First-principles data

According to r2SCAN+rVV10, SrBa2I6 (#71) has a formation energy of -2.0 eV/atom.
At the r2SCAN level, Zn5Pt4Ge3 (#215) shows a formation energy of -0.4 eV/atom.
According to r2SCAN, ordered CaSn0.5Ge0.5O3 (#225) has a formation energy of -2.4 eV/atom.
At the r2SCAN level, Nb3K4SbO12 (#8) shows a formation energy of -2.5 eV/atom.
At the r2SCAN level, V2AuC (P63/mmc) shows a formation energy of -0.4 eV/atom.
According to r2SCAN, Li2BC (#160) has a formation energy of -0.3 eV/atom.
According to r2SCAN+rVV10, cinnabar-type mercury selenide has a formation energy of -0.3 eV/atom. In the lab, HgSe (α, F-43m) shows a formation enthalpy of -58 kJ/mol (298 K, average of high-temperature measurements, third law vapour pressure).
At the rev-vdW-DF2 level, SnI2Cl6 (#44) shows a formation energy of -0.6 eV/atom.
According to r2SCAN, Zr4TiNb5Al2 (Pm) has a formation energy of -0.2 eV/atom.
At the vdW-DF-cx level, NiAs-type platinum monobismuthide shows a formation energy of -0.2 eV/atom.
According to r2SCAN, AlPtTi2 (#59) has a formation energy of -0.8 eV/atom.
According to r2SCAN, ZnAuCuTi (#216) has a formation energy of -0.3 eV/atom.
According to r2SCAN+rVV10, Hf9Mg4Li2N14 (#164) has a formation energy of -1.8 eV/atom.
According to r2SCAN, ZnPt2 (#139) has a formation energy of -0.4 eV/atom.
According to r2SCAN, NiBaNaH3 (#194) has a formation energy of -0.4 eV/atom.
According to r2SCAN, SmPrO2Te (#129) has a formation energy of -3.2 eV/atom.
At the r2SCAN level, ordered K0.5Na0.5H (#166) shows a formation energy of -0.3 eV/atom.
At the rev-vdW-DF2 level, scheelite-type NaTcO4 (I41/a) shows a formation energy of -1.8 eV/atom.
At the r2SCAN+rVV10 level, Cd4Au5Na (#123) shows a formation energy of -0.2 eV/atom.
According to r2SCAN, NaGeTaO5 (#15) has a formation energy of -2.5 eV/atom.
According to r2SCAN, NaTiTaS4 (P2/m) has a formation energy of -1.4 eV/atom.
At the r2SCAN+rVV10 level, PdBaSb2 (#63) shows a formation energy of -0.9 eV/atom.
According to r2SCAN, Ti3ScN4 (#221) has a formation energy of -2.0 eV/atom.
According to r2SCAN+rVV10, cubic perovskite YbCsF3 has a formation energy of -3.6 eV/atom.